a-SiO2 with an OH site density of 4.1 sites/nm², reaction [C4H11O2Si]* + Ru(tmm)(CO)3 → [C4H11O2Si]Ru(tmm)(CO)2* + CO (Ru(tmm)(CO)3 = tricarbonyl(trimethylenemethane)ruthenium) at a full inhibitor layer of butyltrihydroxysilane (bound by Si(nBu)(OH)3 + H* → SiC4H11O2* + H2O; 2.8 per nm²), 1.45 nm² surface unit cell by rev-vdW-DF2//r2SCAN+rVV10 (remark: not checked against measurements; an unconfirmed saddle; one patch of a glass that a learned potential made; the slab has a lower form) => transition-state energy (relative to the separated reactants) 1.08 eV, activation barrier (from the adsorbed state) 1.67 eV
pristine Ru(0001), reaction Ru(tmm)(CO)3 → Ru(tmm)(CO)2* + CO* (Ru(tmm)(CO)3 = tricarbonyl(trimethylenemethane)ruthenium) at a full inhibitor layer of ethanethiol (bound by EtSH → C2H5S* + ½ H2; 6.3 per nm²), less one molecule per cell,, 1.57 nm² surface unit cell by rev-vdW-DF2//r2SCAN+rVV10 (remark: not checked against measurements; the inhibitors move aside, over an unknown barrier; the top may be a constrained point on the way into the layer) => transition-state energy (relative to the separated reactants) 1.78 eV, shift of the transition-state energy by the inhibitor (inhibited less uninhibited surface, each at its best site) 5.12 eV
model Ru native oxide: disordered RuO2 overlayer on Ru(0001), 3.8 OH per nm², reaction O-H* + TiCl4 → O-TiCl3* + HCl, 1.57 nm² surface unit cell by optB88-vdW//r2SCAN+rVV10 (remark: r2SCAN+rVV10 missed its lab check on barriers; a structure isn't fully relaxed; its electronic state is in doubt; one patch of a glass that a learned potential made; other bonds change too) => transition-state energy (relative to the separated reactants) -0.86 eV
amorphous Al2O3 with 7.2 OH per nm², reaction PH3 → PH2* + H*, 1.11 nm² cell by r2SCAN+rVV10 (remark: this method missed its lab check on barriers; one patch of a glass that a learned potential made; the slab has a lower form) => transition-state energy (relative to the separated reactants) 1.89 eV
a-Si3N4 with 4.3 NH2/nm² and 4.3 NH/nm², reaction [C4H10O3Si]H* + RuO4 → [C4H10O3Si]ORuO2(OH)* at a full inhibitor layer of butyltrihydroxysilane (bound by Si(nBu)(OH)3 + NH2* → SiC4H11O3* + NH3; 3.4 per nm²), 1.16 nm² surface unit cell by optB88-vdW//r2SCAN+rVV10 (remark: not checked against measurements; its edge-sharing tetrahedra may be unusually reactive; one patch of a glass that a learned potential made; the slab has a lower form) => transition-state energy (relative to the separated reactants) 0.41 eV, activation barrier (from the adsorbed state) 0.94 eV, reaction energy (from the separated reactants to the adsorbed products) -1.12 eV
wurtzite CoO(0001) with 5.7 bridging OH per nm² (a model of cobalt's native oxide), reaction C6H6N* + H2O → aniline + OH* at a full inhibitor layer of aniline (bound by aniline + OH* → C6H6N* + H2O; 3.6 per nm²), 1.40 nm² cell by r2SCAN+rVV10 (remark: this method missed its lab check on layers' densities and losses) => transition-state energy (relative to the separated reactants) -0.61 eV, reaction energy (from the separated reactants to the adsorbed products) -0.63 eV, reaction energy (from the separated reactants to the separated products) 0.29 eV, reaction energy (from the separated reactants to the separated products, with the surface annealed) -0.10 eV, desorption energy of the gaseous product 0.91 eV
clean a-HfO2 surface, reaction MoCl5 → MoCl4* + Cl* at a full inhibitor layer of butanethiol (bound by BuSH → C4H9S* + H*; 0.8 per nm²), 1.19 nm² surface unit cell by r2SCAN+rVV10 (remark: not checked against measurements; from a constrained structure, not a true saddle; its electronic state is in doubt; one patch of a glass that a learned potential made) => transition-state energy (relative to the separated reactants) -2.21 eV, activation barrier (from the adsorbed state) 0.57 eV
clean TiN(100) surface, reaction Zr(NMe2)4 → C8H23N4Zr* + H* (by C-H scission, on the surface's metal atoms; Zr(NMe2)4 = tetrakis(dimethylamido)zirconium) at a full inhibitor layer of acetic acid (bound by AcOH → C2H3O2* + ½ H2; 5.6 per nm²), 1.78 nm² surface unit cell by optB88-vdW//r2SCAN+rVV10 (remark: not checked against measurements; from a constrained structure, not a true saddle) => transition-state energy (relative to the separated reactants) 2.34 eV, shift of the transition-state energy by the inhibitor (inhibited less uninhibited surface, each at its best site) 4.33 eV
a-Ta2O5 with an OH site density of 4.7 sites/nm², reaction HfI4 → HfI3* + I*, 1.27 nm² surface unit cell by r2SCAN+rVV10 (remark: this method missed its lab check on barriers; a lower path may exist; one patch of a glass that a learned potential made; the saddle covers only part of the step; the slab has a lower form) => transition-state energy (relative to the separated reactants) -1.74 eV
pristine W(110), reaction C6H6N* + H2O → aniline + OH* at a full inhibitor layer of aniline (bound by aniline → C6H6N* + ½ H2; 2.0 per nm²), 1.48 nm² surface unit cell by optB88-vdW//r2SCAN+rVV10 (remark: r2SCAN+rVV10 missed its lab check on layers' densities and losses; a higher saddle may lie on the way; the saddle covers only part of the step; the top comes before the co-reactant splits) => transition-state energy (relative to the separated reactants) -0.17 eV
pristine Cu(111), reaction [C2H5O]* + RuCp2 → C5H5* + [C2H5O]Ru(C5H5) (RuCp2 = bis(cyclopentadienyl)ruthenium) at a full inhibitor layer of ethanol (bound by EtOH → C2H5O* + ½ H2; 4.7 per nm²), 1.48 nm² surface unit cell by rev-vdW-DF2//r2SCAN+rVV10 (remark: not checked against measurements; a lower path may exist; an inhibitor lifts off the surface, over an unknown barrier; from a constrained structure, not a true saddle; the true top may be higher) => transition-state energy (relative to the separated reactants) 2.50 eV, activation barrier (from the adsorbed state) 2.96 eV
hydroxylated (-111) surface of monoclinic ZrO2, with 4.5 bridging OH groups per nm², reaction O-H* + Ru(tmm)(CO)3 → O-Ru(CO)3(tmm·H)* (Ru(tmm)(CO)3 = tricarbonyl(trimethylenemethane)ruthenium) at a full inhibitor layer of aniline (bound by aniline + OH* → C6H6N* + H2O; 2.3 per nm²), less one molecule per cell,, 1.33 nm² surface unit cell by ωB97M-V//r2SCAN+rVV10 (remark: not checked against measurements; other bonds change too) => transition-state energy (relative to the separated reactants) 0.28 eV, activation barrier (from the adsorbed state) 1.35 eV, shift of the transition-state energy by the inhibitor (inhibited less uninhibited surface, each at its best site) -0.16 eV, reaction energy (from the separated reactants to the adsorbed products) -0.15 eV
W native oxide, modeled as a-WO3 with 4.1 OH/nm², reaction O-H* + Ru(EtCp)2 → O-Ru(EtCp)* + EtCpH (Ru(EtCp)2 = bis(ethylcyclopentadienyl)ruthenium) at a full inhibitor layer of acetic acid (bound by AcOH + OH* → C2H3O2* + H2O; 3.4 per nm²), less one molecule per cell,, 1.46 nm² surface unit cell by r2SCAN+rVV10 (remark: not checked against measurements; from a constrained structure, not a true saddle; one patch of a glass that a learned potential made) => transition-state energy (relative to the separated reactants) 0.38 eV, shift of the transition-state energy by the inhibitor (inhibited less uninhibited surface, each at its best site) 0.51 eV
amorphous SiO_x (x = 1.75) in a supercell of composition Si40O70, reaction Si-O + HF → Si-F + H-O of one molecule with one Si-O bond, one representative site, d(Si–O) = 1.62 Å, ∠Si–O–Si = 135°, attacked Si bound to 4 O, leaving O to 2 Si by PBE0-D3(BJ) on r2SCAN+rVV10 geometries (remark: barely checked against measurements; the glass is a bond-switching model; probably about 0.2 eV too low, to judge by coupled cluster on molecules; the attacked bond doesn't fully break; a higher saddle may lie on the way) => transition-state energy (relative to the free gas and the empty glass) 1.17 eV, activation barrier (from the molecule's lowest state beside the bond) 1.56 eV
a-TiO2 with an OH site density of 4.1 sites/nm², reaction O-H* + Ru(EtCp)2 → O-Ru(EtCp)* + EtCpH (Ru(EtCp)2 = bis(ethylcyclopentadienyl)ruthenium) at a full inhibitor layer of pyridine (bound by pyridine + H* → C5H6N*; 1.4 per nm²), 1.46 nm² surface unit cell by optB88-vdW//r2SCAN+rVV10 (remark: not checked against measurements; one patch of a glass that a learned potential made; the reference layer relaxed to a lower form) => transition-state energy (relative to the separated reactants) 0.98 eV, activation barrier (from the adsorbed state) 2.17 eV, shift of the transition-state energy by the inhibitor (inhibited less uninhibited surface, each at its best site) 0.95 eV, reaction energy (from the separated reactants to the adsorbed products) 0.19 eV, reaction energy (from the separated reactants to the separated products) 1.27 eV
Si32P4O74 model of phosphosilicate glass with one phosphorus atom per eight silicon atoms, reaction P=O + NH3 → P(NH2)-OH of one molecule with one P=O bond, selected typical bond: 1.46 Å, bonds from target P to O: 1.46, 1.55, 1.57 and 1.57 Å, coordination of the double-bond O: 1 P by rev-vdW-DF2 on r2SCAN+rVV10 geometries (remark: barely checked against measurements; the glass is a bond-switching model; probably about 0.2 eV too low, to judge by coupled cluster on molecules) => transition-state energy (relative to the free gas and the empty glass) 1.32 eV